Rb2NdSmS4 (P2/m, monoclinic)
functional: HSE06
remark: 4f levels left out
theoretical band gap: 3.12 eV

Y5Ru3 (I4/mcm, tetragonal)
functional: r2SCAN
theoretical band gap: 0.00 eV

Cm2Sn2O7 (Fd-3m)
functional: HSE06
theoretical band gap: 3.54 eV

NiInPaS3 (Cmcm, orthorhombic)
functional: HSE06
theoretical band gap: 1.21 eV